We ran r2SCAN on a copper atom occupying a titanium lattice site in karrooite (MgO5Ti2) (Cmcm) (dopant: Cu, 12.5%) and found that its lattice constant a is 3.758 Å, its lattice constant b is 9.698 Å, its lattice constant c is 9.917 Å, its mean distance from the doped site to its 6 nearest neighbours is 1.945 Å and its change in volume per atom is -0.464 %.
When a (101) film of FePt4Pd (about 11 Å thick) is calculated with HSE12s, the magnetic moment is 0.9 μB/atom.
When a sheet of Lu2SnCl2 (P-3m1) (1 layer) is calculated with optB88-vdW, the work function is 3.6 eV.
We ran vdW-DF-cx on CaGa2PtRh(100) surface (P4/nmm) (8.5 Å thick) (remark: doubtful: it includes the strain energy of another functional's geometry) and found that its surface energy is 1.4 J/m2.
We ran PET-OMat-S (machine-learned potential) on Cd5HgSbSe5 (R3) (large pair separation) and found that its interaction energy of the pair (negative for attraction) is 0.115 eV.
We ran SevenNet-0 (machine-learned potential) on a tin atom occupying a magnesium lattice site in Ga2MgTi (P4/mmm) (1 out of 8) (remark: doubtful: it relaxed to a cell whose proportions differ from the given one's by over 8%) and found that its substitution energy is 0.1 eV.
When FeNb2S6 (C2/m) is calculated with r²SCAN+rVV10, the density of states within about 0.2 eV of the Fermi level is 0.188 states/eV per atom, the spin polarisation near the Fermi level is -17.17 % and the largest spin moment on one atom is 2.521 μB.
When CoMoNi2Si5 (Imm2) is calculated with PBEsol, the volume is 13 Å³/atom.
We ran AM05 on CuNbTi (P4/nmm) and found that its density of states within about 0.4 eV of the Fermi level is 0.844 states/eV per atom.
We ran PBEsol on Ta8Zn (I4/mmm) and found that its lowest optical phonon at the zone centre (negative if imaginary) is 77.60 cm⁻¹.
We ran HSE06 on a bismuth atom occupying an antimony lattice site in Co3La3Sb (P6_3/m) (1 out of 4) (remark: doubtful: the cells may be in different spin or electronic states, so their differences needn't come from the stated change) and found that its density of states within about 0.4 eV of the Fermi level is 0.571 states/eV per atom, its spin polarisation near the Fermi level is 8.13 %, its net spin moment of the cell is 17.48 μB and its largest spin moment on one atom is 2.171 μB.
When Ni2PdPt(11-20) surface (R3m) (6.7 Å thick) is calculated with HSE06, the density of states within about 0.2 eV of the Fermi level is 0.296 states/eV per atom, the spin polarisation near the Fermi level is -2.36 % and the largest spin moment on one atom is 1.438 μB.
When PtRu6(100) surface (C2/m) (8.8 Å thick) is calculated with HSE06, the density of states within about 0.2 eV of the Fermi level is 0.898 states/eV per atom.
When AlCNTi3 MAX phase (P-3m1) is calculated with r2SCAN, the density of states within about 0.4 eV of the Fermi level is 0.400 states/eV per atom.
When In substituting for Pt in L12 Pt3Sn (Pm-3m) (1 in 24) is calculated with OFR2, the density of states within about 0.4 eV of the Fermi level is 0.381 states/eV per atom.
We ran r2SCAN on As6P6Ru4Y (R-3) and found that its density of states within about 0.4 eV of the Fermi level is 0.260 states/eV per atom and its energy of mixing from YRu4P12 and YRu4As12 in the Im-3 structure is 30.73 meV/atom.
We ran r²SCAN+SOC on As3Ba2Ta(100) surface (Cmcm) (19.2 Å thick) and found that its work function is 2.0 eV.
When a fluorine atom occupying a carbon lattice site in rock salt CHf (dopant: F, 12.5%) is calculated with HSE12s, the density of states within about 0.4 eV of the Fermi level is 0.191 states/eV per atom.
When FeNi4Pd(110) surface (C2/m) (12.8 Å thick) is calculated with HSE06, the work function is 4.4 eV.
We ran PBEsol on Al substituting for Zn in Gd2ZnO4 (C2/m) (1 in 4) and found that its net spin moment of the cell is 55 μB and its largest spin moment on one atom is 6.848 μB.
We ran LDA on Al2MoTi3(10-10) surface (P-3m1) (3.9 Å thick) and found that its density of states within about 0.2 eV of the Fermi level is 1.329 states/eV per atom.
When neutral lithium at an interstitial site in ordered Cs1.5Na1.5As (R-3m) (32-atom cell, μ_i = μ_i(pure element)) is calculated with HSE06 (remark: doubtful: it includes the strain energy of another functional's geometry), the formation energy is 0.2 eV.
We ran PBEsol on Al4GaPt (I4_1/amd) and found that its formation energy is -0.5 eV/atom.
We ran r2SCAN on ordered In0.5Al0.5As0.5Sb0.5(110) surface (Pmn2_1) (7.5 Å thick) and found that its surface energy is 0.5 J/m2.
When GeIO6Rb(11-20) surface (P312) (5.1 Å thick) is calculated with LDA, the electron affinity is 4.4 eV.
We ran HSE06 on Si substituting for As in TaAs (I41md) (1 in 18) and found that its calculated gap between filled and empty levels is 0.000 eV.
When the (10-10) surface of Zr3IrRh2Zn3 (P-62m) (18.8 Å film) is calculated with PBEsol, the work function is 4.0 eV.
When Mg4Pt2Y(001) surface (P4_2/mnm) (6.7 Å thick) is calculated with PET-OMAD-S (machine-learned potential), the surface energy is 1.1 J/m2.
When a neutral antimony vacancy (site 2 of 3) in Ca2CuRh3Sb4 (P-4m2) (30-atom cell, μ_i = μ_i(pure element)) is calculated with rev-vdW-DF2 (remark: doubtful: it includes the strain energy of another functional's geometry), the formation energy is 1.1 eV.
We ran r2SCAN on a molybdenum atom occupying a tantalum lattice site in M'-O4TaY (P2/c) (1 out of 4) and found that its net spin moment of the cell is 1 μB.
When AgCuP2Se2 (Pmc2_1) is calculated with PET-OMat-S (machine-learned potential), the volume is 22 Å³/atom.
When a (001)-cut slab of BaCuSe3Sn (roughly 9 angstroms thick, using the ordered phase's crystallographic axes) is calculated with MS-B86bl, the density of states within about 0.2 eV of the Fermi level is 0.580 states/eV per atom.